According to DFT-r2SCAN, Yb$_4$Mn$_2$Sn$_5$ in C2/m has a mean Yb Bader volume of 18.3 Å³, a mean Mn Bader volume of 17.6 Å³ and a mean Sn Bader volume of 33.9 Å³.
According to r2SCAN+rVV10, KNpCl$_6$ in R$\bar{3}$ has an average volume per atom of 28 Å³/atom.
At the DFT-r2SCAN level, Y$_2$TiRh$_4$P$_3$ in P$\bar{4}$m2 shows a mean Y Bader volume of 14.4 Å³, a mean Ti Bader volume of 10.3 Å³, a mean Rh Bader volume of 18.3 Å³ and a mean P Bader volume of 16.8 Å³.
According to r2SCAN+U+rVV10 shifted to the HSE06 gap, Cs$_2$CaVBr$_6$ in R$\bar{3}$m has a direct absorption edge (α = 1 μm⁻¹) of 4.94 eV, a computed absorption edge offset above E$_g$ of 0.81 eV, a direct absorption edge (α = 10 μm⁻¹) of 5.85 eV, an α at 589 nm (direct transitions only) of 0.00 per μm and an ideal PCE at 0.5 μm absorber thickness (direct transitions only) of 0.0 %.
At the DFT-r2SCAN level, CsPdH$_3$ in P6$_3$/mmc shows a Cs 5p PDOS per atom integrated over occupied states of 6.0, an occupied Cs 5p band centre relative to E$_F$ of -10.17 eV, a Pd 4d PDOS per atom integrated over occupied states of 9.2, an occupied Pd 4d band centre relative to E$_F$ of -3.95 eV, a H 1s PDOS per atom integrated over occupied states of 1.2 and an occupied H 1s band centre relative to E$_F$ of -5.32 eV.
According to DFT-r2SCAN, Ta$_3$PdN in Cmcm has a total DOS at the Fermi energy calculated with SOC of 0.53 per eV per atom.
At the r2SCAN+rVV10 level, CsKMg$_2$P$_2$ in P4mm shows a mean Cs Bader volume of 38.6 Å³, a mean K Bader volume of 23.0 Å³, a mean Mg Bader volume of 6.6 Å³ and a mean P Bader volume of 43.4 Å³.
According to DFT-r2SCAN, LiAcIr2Ga2 in P-3m1 has a minimum Ir–Ga interatomic distance of 2.50 Å, a minimum Li–Ga interatomic distance of 2.73 Å and a minimum Ac–Ir interatomic distance of 3.27 Å.
According to DFT-r2SCAN, CrMn3N in Pmn21 has an E$_f$ of -0.3 eV/atom.
According to DFT-HSE06, C$_3$H$_4$KN$_7$O in P2$_1$ has a computed band gap of 5.3 eV.
According to r2SCAN+rVV10, Sr$_2$PtAs$_2$ in C2/m has an interband ε$_2$ at 0.5 eV of 9.5, an interband ε$_2$ at 0.75 eV of 12, an interband ε$_2$ at 1 eV of 8.6, an interband ε$_2$ at 1.25 eV of 8.4, an interband ε$_2$ at 1.5 eV of 14 and an interband ε$_2$ at 2 eV of 11.
At the DFT-r2SCAN level, MnPdAu$_2$ in I$\bar{4}$m2 shows an unscreened intraband plasma energy of 6.30 eV, a lowest unscreened intraband plasma energy over electric-field directions of 5.67 eV, a lowest volume plasmon energy E$_p$ of 21.82 eV, a LSPR quality factor −ε′/ε″ (λ = 633 nm) of 0.11, a total solar absorptance of an opaque surface of 39 % and a VLT (10 nm film) of 27 %.